Relaxed structures from a DFT study of these cases:
- solid Ru(C8H10)(acac)2 (C8H10 has SMILES C1=CC2C=CC1CC2); molecular crystal
- gaseous Ru(C8H10)(acac)2 (C8H10 has SMILES C1=CC2C=CC1CC2)

They can include metastable forms, forms that only their symmetry keeps from distorting, and reference structures, such as a clean host or a free molecule. Many lattices were held, and may come from another functional.

The crystal (RuC18H24O4), relaxed in rev-vdW-DF2 with the lattice free:
{"group": "P2_1", "cell": {"a": 9.658, "b": 22.596, "c": 15.461, "beta": 91.07}, "sites": [["C", "2a", 0.005, 0.7039, 0.3394], ["C", "2a", 0.0058, 0.7958, 0.7575], ["C", "2a", 0.0058, 0.5577, 0.0427], ["C", "2a", 0.0203, 0.2731, 0.1496], ["C", "2a", 0.0264, 0.9954, 0.926], ["C", "2a", 0.0298, 0.2493, 0.9079], ["C", "2a", 0.0493, 0.9515, 0.3469], ["C", "2a", 0.0525, 0.2962, 0.5775], ["C", "2a", 0.0543, 0.1524, 0.7112], ["C", "2a", 0.0598, 0.3247, 0.0914], ["C", "2a", 0.0713, 0.2935, 0.8509], ["C", "2a", 0.0818, 0.9941, 0.2754], ["C", "2a", 0.0828, 0.9605, 0.6059], ["C", "2a", 0.0871, 0.2445, 0.6229], ["C", "2a", 0.0873, 0.9687, 0.009], ["C", "2a", 0.0967, 0.7129, 0.1144], ["C", "2a", 0.1112, 0.0882, 0.9882], ["C", "2a", 0.1233, 0.33, 0.2768], ["C", "2a", 0.1374, 0.9978, 0.8549], ["C", "2a", 0.1536, 0.2368, 0.1478], ["C", "2a", 0.1607, 0.0557, 0.5386], ["C", "2a", 0.1664, 0.581, 0.6137], ["C", "2a", 0.1672, 0.3345, 0.5428], ["C", "2a", 0.1762, 0.3557, 0.1221], ["C", "2a", 0.1875, 0.1485, 0.4518], ["C", "2a", 0.1889, 0.33, 0.8607], ["C", "2a", 0.1948, 0.0329, 0.286], ["C", "2a", 0.1963, 0.0017, 0.5775], ["C", "2a", 0.205, 0.9987, 0.0398], ["C", "2a", 0.221, 0.6064, 0.8372], ["C", "2a", 0.2215, 0.373, 0.79], ["C", "2a", 0.2255, 0.7475, 0.5424], ["C", "2a", 0.2357, 0.5209, 0.2449], ["C", "2a", 0.2359, 0.331, 0.2068], ["C", "2a", 0.2363, 0.0766, 0.2277], ["C", "2a", 0.2436, 0.0515, 0.9838], ["C", "2a", 0.2507, 0.0959, 0.4981], ["C", "2a", 0.2579, 0.8084, 0.5801], ["C", "2a", 0.263, 0.8617, 0.1557], ["C", "2a", 0.2668, 0.5385, 0.3401], ["C", "2a", 0.2674, 0.0312, 0.8897], ["C", "2a", 0.2696, 0.268, 0.1787], ["C", "2a", 0.2772, 0.6593, 0.7895], ["C", "2a", 0.2821, 0.5116, 0.9145], ["C", "2a", 0.2968, 0.5499, 0.5866], ["C", "2a", 0.304, 0.8206, 0.2285], ["C", "2a", 0.3137, 0.4841, 0.3911], ["C", "2a", 0.3143, 0.5629, 0.8677], ["C", "2a", 0.3193, 0.8388, 0.5014], ["C", "2a", 0.3401, 0.8545, 0.9065], ["C", "2a", 0.3424, 0.7185, 0.511], ["C", "2a", 0.3519, 0.1182, 0.254], ["C", "2a", 0.3557, 0.507, 0.6414], ["C", "2a", 0.3668, 0.4933, 0.2048], ["C", "2a", 0.3691, 0.8027, 0.6533], ["C", "2a", 0.3975, 0.5764, 0.3462], ["C", "2a", 0.3985, 0.4723, 0.9465], ["C", "2a", 0.4134, 0.756, 0.9676], ["C", "2a", 0.4162, 0.2002, 0.7507], ["C", "2a", 0.4209, 0.7842, 0.2183], ["C", "2a", 0.4295, 0.4567, 0.3558], ["C", "2a", 0.4361, 0.81, 0.4703], ["C", "2a", 0.4391, 0.6587, 0.0448], ["C", "2a", 0.4512, 0.8115, 0.9356], ["C", "2a", 0.4653, 0.7395, 0.2752], ["C", "2a", 0.4668, 0.9332, 0.3058], ["C", "2a", 0.475, 0.7547, 0.5218], ["C", "2a", 0.4763, 0.474, 0.6255], ["C", "2a", 0.4825, 0.4875, 0.275], ["C", "2a", 0.4861, 0.0488, 0.6884], ["C", "2a", 0.4974, 0.2132, 0.9946], ["C", "2a", 0.499, 0.7709, 0.6183], ["H", "2a", 0.0101, 0.2989, 0.7913], ["H", "2a", 0.0102, 0.8422, 0.9588], ["H", "2a", 0.0164, 0.4836, 0.3876], ["H", "2a", 0.0286, 0.7577, 0.7153], ["H", "2a", 0.0296, 0.623, 0.2682], ["H", "2a", 0.0506, 0.0667, 0.536], ["H", "2a", 0.0561, 0.9252, 0.0323], ["H", "2a", 0.0621, 0.4537, 0.6392], ["H", "2a", 0.0669, 0.4718, 0.0961], ["H", "2a", 0.068, 0.7477, 0.8767], ["H", "2a", 0.0691, 0.9249, 0.5574], ["H", "2a", 0.073, 0.6656, 0.1068], ["H", "2a", 0.0732, 0.9058, 0.3269], ["H", "2a", 0.0795, 0.5651, 0.5726], ["H", "2a", 0.0933, 0.0202, 0.7972], ["H", "2a", 0.0966, 0.3759, 0.2945], ["H", "2a", 0.0985, 0.8243, 0.7583], ["H", "2a", 0.1047, 0.5791, 0.0583], ["H", "2a", 0.1094, 0.1702, 0.492], ["H", "2a", 0.1099, 0.9614, 0.406], ["H", "2a", 0.1117, 0.1685, 0.7689], ["H", "2a", 0.1125, 0.9395, 0.6678], ["H", "2a", 0.1143, 0.136, 0.9987], ["H", "2a", 0.1273, 0.1269, 0.6717], ["H", "2a", 0.1275, 0.725, 0.5548], ["H", "2a", 0.1352, 0.1335, 0.3916], ["H", "2a", 0.137, 0.7214, 0.1801], ["H", "2a", 0.1409, 0.5723, 0.6814], ["H", "2a", 0.1477, 0.3431, 0.4735], ["H", "2a", 0.1487, 0.4892, 0.243], ["H", "2a", 0.1513, 0.1889, 0.139], ["H", "2a", 0.1568, 0.4131, 0.7971], ["H", "2a", 0.1636, 0.9522, 0.8351], ["H", "2a", 0.1645, 0.8311, 0.6022], ["H", "2a", 0.1665, 0.3087, 0.3356], ["H", "2a", 0.1687, 0.3778, 0.5757], ["H", "2a", 0.1758, 0.6289, 0.6028], ["H", "2a", 0.1782, 0.7236, 0.0679], ["H", "2a", 0.1787, 0.561, 0.3698], ["H", "2a", 0.1901, 0.8388, 0.1111], ["H", "2a", 0.1912, 0.6851, 0.7613], ["H", "2a", 0.1974, 0.2352, 0.6314], ["H", "2a", 0.1985, 0.3538, 0.726], ["H", "2a", 0.2016, 0.5603, 0.2081], ["H", "2a", 0.2068, 0.3987, 0.0966], ["H", "2a", 0.2092, 0.9009, 0.1807], ["H", "2a", 0.2363, 0.8347, 0.907], ["H", "2a", 0.2486, 0.4626, 0.4391], ["H", "2a", 0.2535, 0.0297, 0.3468], ["H", "2a", 0.2682, 0.1806, 0.4353], ["H", "2a", 0.2691, 0.3136, 0.5514], ["H", "2a", 0.2764, 0.9803, 0.0884], ["H", "2a", 0.2895, 0.0703, 0.8494], ["H", "2a", 0.2927, 0.8842, 0.4834], ["H", "2a", 0.3028, 0.7459, 0.9673], ["H", "2a", 0.3069, 0.1596, 0.2785], ["H", "2a", 0.3072, 0.5007, 0.7041], ["H", "2a", 0.3252, 0.7779, 0.7078], ["H", "2a", 0.3288, 0.3553, 0.2288], ["H", "2a", 0.3308, 0.3859, 0.7948], ["H", "2a", 0.3327, 0.0758, 0.011], ["H", "2a", 0.3376, 0.688, 0.8341], ["H", "2a", 0.3412, 0.8935, 0.9495], ["H", "2a", 0.3448, 0.4497, 0.1759], ["H", "2a", 0.3456, 0.6712, 0.4966], ["H", "2a", 0.3466, 0.2224, 0.796], ["H", "2a", 0.347, 0.6453, 0.7378], ["H", "2a", 0.3539, 0.8751, 0.1184], ["H", "2a", 0.3567, 0.9249, 0.3168], ["H", "2a", 0.3588, 0.1855, 0.6925], ["H", "2a", 0.3599, 0.0026, 0.8882], ["H", "2a", 0.3623, 0.8704, 0.8407], ["H", "2a", 0.3676, 0.2467, 0.197], ["H", "2a", 0.3677, 0.4254, 0.9443], ["H", "2a", 0.3679, 0.6366, 0.9985], ["H", "2a", 0.3786, 0.671, 0.1019], ["H", "2a", 0.3912, 0.0725, 0.7042], ["H", "2a", 0.3924, 0.6238, 0.3604], ["H", "2a", 0.3949, 0.8474, 0.6778], ["H", "2a", 0.4054, 0.5218, 0.1525], ["H", "2a", 0.4083, 0.2994, 0.3753], ["H", "2a", 0.4126, 0.1299, 0.1969], ["H", "2a", 0.4192, 0.0993, 0.3052], ["H", "2a", 0.4223, 0.4831, 0.0149], ["H", "2a", 0.4237, 0.57, 0.8542], ["H", "2a", 0.4245, 0.9658, 0.7497], ["H", "2a", 0.4362, 0.2313, 0.5055], ["H", "2a", 0.4577, 0.1602, 0.7826], ["H", "2a", 0.4644, 0.4125, 0.3749], ["H", "2a", 0.4789, 0.2301, 0.3448], ["H", "2a", 0.4789, 0.3902, 0.6913], ["H", "2a", 0.4791, 0.7898, 0.1589], ["H", "2a", 0.4792, 0.1275, 0.9351], ["H", "2a", 0.4809, 0.9515, 0.2406], ["H", "2a", 0.4927, 0.3311, 0.5744], ["H", "2a", 0.4933, 0.4794, 0.9096], ["O", "2a", 0.0013, 0.9914, 0.2082], ["O", "2a", 0.0702, 0.816, 0.4396], ["O", "2a", 0.0868, 0.2356, 0.9816], ["O", "2a", 0.0893, 0.6055, 0.8465], ["O", "2a", 0.1375, 0.7071, 0.3436], ["O", "2a", 0.1607, 0.4941, 0.9363], ["O", "2a", 0.1844, 0.087, 0.1518], ["O", "2a", 0.2256, 0.8214, 0.2948], ["O", "2a", 0.2722, 0.3302, 0.9264], ["O", "2a", 0.3193, 0.9813, 0.5912], ["O", "2a", 0.3408, 0.5663, 0.512], ["O", "2a", 0.3652, 0.2172, 0.9889], ["O", "2a", 0.3827, 0.0908, 0.4946], ["O", "2a", 0.4136, 0.7264, 0.349], ["O", "2a", 0.4251, 0.3318, 0.0721], ["O", "2a", 0.4552, 0.9748, 0.4447], ["Ru", "2a", 0.022, 0.0391, 0.0954], ["Ru", "2a", 0.2463, 0.2842, 0.04], ["Ru", "2a", 0.2514, 0.7717, 0.4067], ["Ru", "2a", 0.4987, 0.0245, 0.5528]]}

A free molecule (18 C, 24 H, 4 O and 1 Ru atoms), relaxed in rev-vdW-DF2:
47
pbc="F F F"
H -0.063 4.184 1.015
H -3.197 -1.709 2.323
H 3.25 3.183 0.922
H 2.605 2.739 2.511
H 2.105 4.284 1.755
H -3.25 2.958 0.451
H -2.645 3.499 -1.123
H -2.262 4.451 0.344
H -1.289 0.488 4.197
H -0.519 -1.098 4.362
H -2.306 -0.985 4.331
H -3.334 -3.119 -0.836
H -4.164 -1.556 -0.916
H -4.349 -2.581 0.542
H 2.282 -3.477 -2.597
H 1.77 -2.381 -3.891
H 3.495 -0.908 -3.317
H 3.993 -1.993 -2.008
H -0.122 -2.76 -2.26
H 3.389 0.281 -1.085
H 0.654 -2.853 0.151
H -0.537 -0.341 -2.827
H 2.531 -1.172 0.786
H 1.377 1.312 -2.23
O 1.519 1.28 0.578
O -1.29 1.372 -0.268
O -0.278 -0.182 1.874
O -1.553 -1.255 -0.543
C -0.006 3.143 0.699
C -2.362 -1.346 1.725
C 1.218 2.488 0.9
C -1.165 2.584 0.129
C -1.319 -0.699 2.413
C -2.432 -1.567 0.342
C 2.354 3.234 1.56
C -2.396 3.437 -0.052
C -1.378 -0.573 3.915
C -3.648 -2.252 -0.236
C 1.992 -2.436 -2.813
C 3.13 -1.452 -2.431
C 0.71 -2.088 -2.016
C 2.612 -0.434 -1.385
C 1.01 -2.068 -0.521
C 0.338 -0.625 -2.239
C 2.029 -1.171 -0.183
C 1.363 0.268 -1.908
Ru 0.135 -0.102 -0.138

A free molecule (18 C, 24 H, 4 O and 1 Ru atoms), relaxed in rev-vdW-DF2:
47
pbc="F F F"
H -0.06 4.198 0.981
H -3.207 -1.728 2.306
H 2.568 2.755 2.539
H 2.097 4.293 1.751
H 3.249 3.17 0.957
H -2.62 3.5 -1.182
H -2.247 4.471 0.276
H -3.247 2.986 0.393
H -1.32 0.467 4.201
H -0.537 -1.114 4.357
H -2.324 -1.015 4.323
H -3.334 -3.105 -0.872
H -4.17 -1.544 -0.928
H -4.35 -2.59 0.515
H 2.293 -3.48 -2.571
H 1.798 -2.382 -3.87
H 3.521 -0.915 -3.278
H 4.002 -2.002 -1.964
H -0.113 -2.756 -2.258
H 3.396 0.273 -1.046
H 0.639 -2.851 0.161
H -0.515 -0.336 -2.828
H 2.515 -1.176 0.816
H 1.399 1.311 -2.211
O 1.511 1.281 0.596
O -1.289 1.378 -0.282
O -0.296 -0.18 1.876
O -1.555 -1.247 -0.552
C -0.005 3.153 0.678
C -2.372 -1.356 1.713
C 1.212 2.494 0.904
C -1.16 2.594 0.101
C -1.335 -0.708 2.409
C -2.437 -1.568 0.328
C 2.341 3.238 1.576
C -2.384 3.452 -0.107
C -1.399 -0.593 3.912
C -3.651 -2.248 -0.258
C 2.008 -2.438 -2.789
C 3.146 -1.458 -2.395
C 0.72 -2.087 -2.005
C 2.62 -0.438 -1.355
C 1.004 -2.068 -0.507
C 0.353 -0.622 -2.232
C 2.022 -1.174 -0.158
C 1.378 0.267 -1.89
Ru 0.132 -0.1 -0.132
